DFT results

[MACE-MPA-0 (machine-learned potential)] Sc4TiO4Se4 (C2/m), (110) surface, 10.1 Å film: surface energy = 0.63 J m⁻²
[DFT (PBEsol)] CdZn4S3Te2 (Imm2), (010) surface, 8.1 Å film: electron affinity = 3.90 eV
[MS2] Sr3Nb2O8 (R-3m) (remark: doubtful: it includes the strain energy of another functional's geometry): ΔHf = -2.93 eV/atom
[HSE06 hybrid DFT] RbNa5As2 (Immm): ΔHf = -0.43 eV/atom
[DFT (PBEsol)] rock-salt TaC (Fm-3m), Al substituting for Ta, 12.5% Al: density of states N(E) averaged over approximately EF ± 0.4 eV = 0.300 states/eV per atom
[PET-MAD-S 1.6 (machine-learned potential)] CsKSiF2Br2Cl2 (F222): atomic volume = 27.8 A^3/atom
[r2SCAN meta-GGA] Ba2VS4 (P21/m): ⟨dNN⟩ for S = 2.205 Å
[DFT (PBEsol)] Ru2IrO6, (0001) slab, ~8 Å slab cut parallel to {111} of the cubic parent structure, with S occupying the outermost O sites: mean nearest-neighbour (NN) spacing = 2.118 Å, height difference Δz between the highest and lowest atoms = 8.020 Å, distance from a substituted site to the nearest host atom in the film = 2.203 Å
[HSE06 hybrid DFT] ThPtAl (P-62m), (10-10)-oriented surface, 18.7-Å-thick slab: electron work function = 3.01 eV
[r2SCAN meta-GGA] LiAlSe2 (I-42d), Ge substituting for Al, 10% Ge: lattice parameter a = 5.874 Å, length of lattice vector c = 10.82 Å, average bond length at the dopant site (4 nearest neighbors) = 2.537 Å, relative change in volume per atom = 0.914 %
[HSE06 hybrid DFT] Nb5Si3 (Fmmm), Sr substituting for Nb (site 1 of 3), 1 in 20: density of states N(E) averaged over approximately EF ± 0.4 eV = 0.305 states/eV per atom
[r2SCAN meta-GGA] Sc5Si2Te (Fmmm), neutral Te-on-Sc antisite (9-fold site), 32-atom cell, from the pure elements: formation energy E_f = 0.48 eV
[DFT (PBEsol)] Ag3SbTe4 (C2/m): density of states N(E) averaged over approximately EF ± 0.4 eV = 0.434 states/eV per atom
[HISS] Al5P3Sb2 (Imm2), (100)-oriented surface, 4.1-Å-thick slab: calculated electronic band gap = 2.90 eV
[r2SCAN meta-GGA] HgZn4SeTe4 (R3m), (11-20)-oriented surface, 8.6-Å-thick slab: electron affinity = 3.69 eV
[DFT-LDA] Au4Ag5In, (100) slab, thickness: approx. 7 Å, indexing: ordered cell, substitution: Li for outermost Ag (remark: doubtful): density of states N(E) averaged over approximately EF ± 0.2 eV = 0.245 states/eV per atom
[SCAN+rVV10] MoAl12 (Im-3), substitutional Be impurity at the Al site, 1 of 48 replaced (remark: doubtful: it includes the strain energy of another functional's geometry): ΔE_sub = 0.81 eV
[r2SCAN meta-GGA] Cu3Au-type TiPt3, substitutional Fe impurity at the Ti site, 1 of 8 replaced (remark: doubtful): density of states N(E) averaged over approximately EF ± 0.4 eV = 0.524 states/eV per atom
[DFT (PBEsol)] RuPtNi2Al4 (P4/mmm), neutral missing Ni atom (site 1 of 2), 32-site supercell: density of states N(E) averaged over approximately EF ± 0.4 eV = 0.376 states/eV per atom
[HSE06 hybrid DFT] RbKSr2I6 (R3): calculated largest spacing between adjacent energy levels near the Fermi level = 5.103 eV, calculated occupied-unoccupied gap = 5.103 eV
[r²SCAN+SOC] MgCu2SiSe3Te (Cm), (010)-oriented surface, 8.2-Å-thick slab: calculated minimum direct band gap = 2.035 eV
[HSE06 hybrid DFT] HfTi3C2N2 (R-3m), neutral missing Ti atom (next to 3 C and 3 N), vs. pure elements, 32 atoms/cell (remark: doubtful: it includes the strain energy of another functional's geometry): formation energy E_f = 6.23 eV
[vdW-DF-cx] InGa2P2Sb (Cm), neutral missing Ga atom (next to 2 P and 2 Sb), vs. pure elements, 36 atoms/cell (remark: doubtful: it includes the strain energy of another functional's geometry): formation energy E_f = 2.27 eV
[GAM] In3GaTe2Se2 (Pm), neutral missing In atom (next to 1 Ga, 1 Se and 2 Te), vs. pure elements, 32 atoms/cell (remark: doubtful: it includes the strain energy of another functional's geometry): formation energy E_f = 1.22 eV
[r²SCAN+rVV10] Nb2Fe (I4/mmm), (100)-oriented surface, 4.7-Å-thick slab (remark: doubtful: it includes the strain energy of another functional's geometry): surface energy = 2.74 J m⁻²
[r2SCAN meta-GGA] GeCu2O4 (C2/c), substitutional Fe impurity at the Cu site, 1 of 8 replaced: lattice parameter a = 7.966 Å, unit-cell parameter b = 7.957 Å, length of lattice vector c = 6.189 Å, average bond length at the dopant site (4 nearest neighbors) = 2.000 Å, relative change in volume per atom = -1.860 %
[HSEsol] Sc5Ru4Pt (P4/mmm), (101)-oriented surface, 6.2-Å-thick slab (remark: doubtful: it includes the strain energy of another functional's geometry): surface energy = 2.45 J m⁻²
[r2SCAN meta-GGA] BaVNiP2 (I-4m2): isotropic aggregate VS = 2.915 km s⁻¹, ΘD (elastic) = 358.4 K
[r2SCAN meta-GGA] α-SnS (Pnma), As substituting for Sn, 1 in 16: lattice parameter a = 11.47 Å, unit-cell parameter b = 3.908 Å, length of lattice vector c = 4.509 Å, average bond length at the dopant site (3 nearest neighbors) = 2.465 Å, relative change in volume per atom = -1.478 %
[PBEsol+DMFT] B2 TiCo, substitutional Sc impurity at the Ti site, 1 of 16 replaced: max. long-lived d moment (PM state) = 0.504 Bohr magnetons, maximum instantaneous local moment of a d shell = 1.626 Bohr magnetons
[DFT (PBEsol)] scheelite-type SrWO4: calculated largest spacing between adjacent energy levels near the Fermi level = 4.439 eV, calculated occupied-unoccupied gap = 4.439 eV
[r2SCAN meta-GGA] Pt5CdP (P4/mmm): lattice parameter a = 3.935 Å, length of lattice vector c = 7.099 Å